At the ωB97M-V//ωB97X-D3(BJ) level, the gas-phase dissociation Si(OMe)3(Me-amd)⁺ → Si(OMe)2(Me-amd) + OCH3⁺ (rearranged) (Me-amd: N,N'-dimethylacetamidinato) (remark: not checked against measurements) shows a D(0 K) of 4.33 eV.
According to DD-r2SCAN, a missing O atom in zircon (ZrSiO4) (net spin moment: 1 μB for charge +1, 0 μB for charge 0) (remark: one charge is never the lowest (negative U); such values missed their lab check) has a vertical transition energy for radiative electron capture, initial charge state +1 of 2.43 eV, a vertical photoionization energy for electron emission from charge state 0 of 5.29 eV, a vertical optical emission energy, defect to valence band, charge 0 before capture of 2.39 eV and a vertical valence-band-to-defect transition energy, initial charge +1 of 5.25 eV.
According to PBEsol at r2SCAN's lattice, antisite P on the In sublattice complexed with a Be-for-In substitution in ZB indium(III) phosphide (charge +1, Cs symmetry, local vibrational mode: the 3rd highest of 14 found about its light atoms) (remark: further local modes may be missing; the cell may be too small) has a harmonic mode frequency ω (64-site supercell, Brillouin zone sampled at one point) of 375 cm⁻¹.
At the harmonic transition-state theory on optB88-vdW//rev-vdW-DF2 level, the I-loss step SiIN(C(CH3)(NCH3))(CH3)* → SiN(C(CH3)(NCH3))(CH3)* + I* on the mixed Sc/Si-terminated ScSi(010) slab (axes c < a < b) (remark: the same calculation in rev-vdW-DF2 missed its lab check on barriers) shows a log10 of the forward rate constant in s⁻¹ at 200 °C of 12.4, a log10 of the forward rate constant in s⁻¹ at 300 °C of 12.4, a log10 of the forward rate constant in s⁻¹ at 400 °C of 12.4 and a lg(k_rev/s⁻¹) at 300 °C, site-normalised, unit coverages of 0.8.
At the r2SCAN on HSE06 geometries level, a Si-for-Ga substitution complexed with a Li-for-Ga substitution in β-gallium(III) oxide (charge +1, spin 1, on the Ga site with 4 O at a mean 1.84 Å and the Ga site with 4 O at a mean 1.84 Å, about C1 symmetry, nucleus: Ga with 4 O at 1.82 to 1.90 Å, 3.52 Å from the atom with the most spin) shows a ⁶⁹Ga nuclear quadrupole coupling eQV_zz/h of -22.5 MHz and an atomic spin population (Voronoi partitioning) of -0.007 electrons.
According to PBEsol on HSE06 geometries, a Li substitutional in diamond (carbon) (charge -1, spin 1, about Cs symmetry, nucleus: C with 4 C at 1.53 to 1.55 Å, 2.38 Å from the atom with the most spin, mean of 2 alike) has a carbon-13 contact hyperfine coupling of 11.8 MHz, a dipolar ¹³C hyperfine coupling constant T (A∥ = a_iso + 2T) of 2.17 MHz and an atomic spin population (Voronoi partitioning) of 0.032 electrons.
According to DFT-r2SCAN, hydrogen interstitial defect in a-In-Sn-O, In/Sn = 1/1 (charge state +1, OH group bound to Sn (2.10 Å) and In (2.16 Å) through O, H···O distance to the next O 1.93 Å) (remark: a learned potential made the glass; this method's wavenumbers just missed their lab check) has an O-H stretching mode frequency (harmonic) of 3502 cm⁻¹, an O-H bond length of 0.976 Å and a Bader charge of H of 0.61 e.
According to DFT-r2SCAN, an O atom (bonded to 3 In and 1 Ga; 3.81 Å from the defect) at interstitial H (charge -1; as H on metal; nearest metals In at 1.9 Å, In at 1.9 Å, In at 2.4 Å, In at 3.1 Å and In at 3.2 Å) in amorphous In-Ga oxide (In:Ga = 3:1) (remark: not checked against measurements; a learned potential made the glass; usually not the lowest form at this charge; without the cell's charged background, about 0.2 eV higher per unit of positive charge; with the core hole its sign may differ) has an initial-state O 1s core-level binding energy shift relative to the O average in the defect-free film of 0.11 eV and a ΔE_B(O 1s, initial state) with respect to the same site in the defect-free cell of -0.29 eV.
At the RPBE//r2SCAN+rVV10 level, the etch step (*Si)GeCl3 + Cl(g) → *Si• + GeCl4(g) (Cl• breaking the last Ge-Si back bond, from the Ge side; once the site has reacted with 2 Cl2) on Si0.5Ge0.5(100) (2×1) reconstruction with one Cl on each atom of the dimers (Ge site, starting bonds (Å): Cl 2.17, Cl 2.18, Cl 2.19, Si 2.53, cell 1.22 nm²) (remark: r2SCAN+rVV10 missed its lab check on barriers; a lower path may exist; includes the strain of a crowded layer; one random arrangement of the alloy; semilocal DFT tends to lower or remove radicals' barriers; without the halogen atom's spin-orbit coupling) shows a transition-state energy relative to the separated reactants of 0.33 eV.
According to DFT-r2SCAN, an extra Re atom in amorphous Ru37Ta37N26 (relaxed from the largest voids, mean over sites) (remark: not checked against measurements; a learned potential made the glass) has an E_sol (ref. bulk Re) of 1.65 eV.
According to r2SCAN+rVV10, the band of the bend of OH bonded to Si (2 modes per cell) at the reacting site after the step O-MoCl4* + SiH4 → O-MoHCl3* + SiH3Cl (earlier: MoCl5 binds at O-H and loses Cl as HCl) on (101) surface of α-cristobalite SiO2 with 4.9 Q³ silanols/nm² (1.6 nm² surface cell) (remark: not checked against measurements; noisy force constants; the product may have lower forms) has an out-of-plane IR intensity per cell of 58 km/mol.
According to HISS, O interstitial near the interface between Al2O3 and As-terminated In0.5Ga0.5As(001) (3.1 Å into the In0.5Ga0.5As from interface 1, the upper As-terminated (001) face of In0.5Ga0.5As against Al2O3, bonded to 1 As + 1 Ga at charge 0, bonded to 1 Al + 1 Ga at charge -2) (remark: one site in one model; a metastable level in HSE06; not converged with the cell's size; its depth differs with its charge; the same calculation in HSE06 missed its lab check) has an ε(-1/-2) − E_VBM, In0.5Ga0.5As of 0.75 eV.
According to rev-vdW-DF2//r2SCAN+rVV10, the reaction O(surface) + 2 HCl(g) → 2 Cl(surface) + H2O(g) on surface obtained from bare a-InGaZnO4 by exchanging 7.7 O per nm² for 2 Cl apiece (1.16 nm² supercell) (remark: not checked against measurements; a rebuilt layer, which a real surface needn't reach; one patch of a glass that a learned potential made) has a mean reaction energy between 6.0 nm⁻² and this coverage of -0.88 eV.
According to PBEsol ΔSCF on r2SCAN+rVV10 geometries, an O atom (bonded to H and C, and to Ti of the surface; donating an H bond to O) of intact adsorbed acetylacetone (enol) on bare anatase TiO2(101) (coverage 0.86 per nm²) has an O 1s binding energy (referenced to the vacuum level of the adsorbate-free surface, calibrated to one measured line) of 539.20 eV and an O 1s CLS relative to the substrate component of 3.53 eV.
According to DFT-r2SCAN, In on Ti's site in amorphous Ru50Ti50 (mean over sites) (remark: not checked against measurements; a learned potential made the glass; only 1 site gave a value; sites were chosen for an easy hop of the host's atom) has an impurity–vacancy binding energy with a neighboring V_Ti (positive values mean attraction) of 0.04 eV and a barrier to jump into a neighbouring Ti vacancy of 1.16 eV.
At the rev-vdW-DF2 level, the band of the antisymmetric Hf-O stretch of OH bonded to two Hf (the higher in wavenumber of 2 such; one mode per cell) at the reacting site after the step O-HfCl3* + H2O → O-HfCl2(OH)* + HCl (earlier: HfCl4 binds at O-H and loses Cl as HCl) on amorphous HfO2 with 6.7 OH per nm² (1.2 nm² cell) (remark: not checked against measurements; one small patch, and a learned potential made the glass; the product may have lower forms; less sure, as it couples to atoms that were held) shows an out-of-plane IR intensity per cell of 14 km/mol.